| formula | symmetry | case | method | remark | result |
|---|---|---|---|---|---|
| Pr2O2Se | P-3m1 | - | WC | - | density of states within about 0.2 eV of the Fermi level 3.375 states/eV per atom; spin polarisation near the Fermi level 100 %; largest spin moment on one atom 1.908 μB |
| Nb2Co3Al3 | P4mm | - | AM05 | - | density of states within about 0.2 eV of the Fermi level 0.720 states/eV per atom |
| VFePdNi | P2/m | - | optB88-vdW | - | density of states within about 0.2 eV of the Fermi level 1.012 states/eV per atom; mean Fermi velocity 2.635 10⁵ m/s; spin polarisation near the Fermi level -8.42 %; largest spin moment on one atom 2.344 μB |
| PtPd | Pmmn | - | DFT (PBEsol) | - | density of states within about 0.2 eV of the Fermi level 1.925 states/eV per atom; mean Fermi velocity 2.725 10⁵ m/s; shear modulus (Hill average) 64.48 GPa; Young's modulus (Hill average) 178.0 GPa; Poisson's ratio (Hill average) 0.380; longitudinal speed of sound in a polycrystal 4.432 km/s |
| Ag4Cu3Al | I4/mmm | +1.2% uniaxial strain along [001] | DFT-LDA | - | density of states within about 0.2 eV of the Fermi level 0.287 states/eV per atom |
| Ni6ZnPb | P-6m2 | - | v2-sregTM | - | density of states within about 0.2 eV of the Fermi level 0.926 states/eV per atom; spin polarisation near the Fermi level -59.42 %; largest spin moment on one atom 0.269 μB |
| TaAg | Pm-3m | constrained to the TaRu lattice | AM05 | - | density of states within about 0.2 eV of the Fermi level 0.650 states/eV per atom; mean Fermi velocity 3.453 10⁵ m/s |
| Pd7Ge | Fm-3m | ε_biax = +2.4% in the (001) plane | DFT (PBEsol) | - | density of states within about 0.2 eV of the Fermi level 1.276 states/eV per atom; energy relative to the unstrained cell 5.494 meV/atom; mean in-plane stress, positive in tension 2.462 GPa |
| Ba3Ag2P4 | C2/m | - | r2SCAN meta-GGA | doubtful | density of states within about 0.2 eV of the Fermi level 0.301 states/eV per atom |
| BaAgZn6 | P4/mmm | - | SOGGA11 | - | density of states within about 0.2 eV of the Fermi level 0.512 states/eV per atom |
| Co2Pd2Cu3 | Imm2 | - | DFT (PBEsol) | - | density of states within about 0.2 eV of the Fermi level 1.038 states/eV per atom; spin polarisation near the Fermi level -70.22 %; largest spin moment on one atom 1.833 μB |
| La4SeS4 | C2/m | - | v2-sregTM | - | density of states within about 0.2 eV of the Fermi level 0.485 states/eV per atom |
| TaMoW6 | Cmmm | - | TM | doubtful | density of states within about 0.2 eV of the Fermi level 0.382 states/eV per atom |
| Ir5Cu | P4/mmm | constrained to the Ni5Cu lattice | EV93 | - | density of states within about 0.2 eV of the Fermi level 0.632 states/eV per atom |
| Cd2RhAl3 | R-3m | at 10 GPa | r²SCAN+SOC | - | density of states within about 0.2 eV of the Fermi level 0.259 states/eV per atom |
| CaPdSb | P63/mmc | - | r2SCAN meta-GGA | - | density of states within about 0.2 eV of the Fermi level 0.849 states/eV per atom |